When a sheet of Al5InTe3Se3 is calculated with DFT (PBEsol), the energy of mixing from In2TeSe and Al2TeSe as such sheets is 5.825 meV/atom.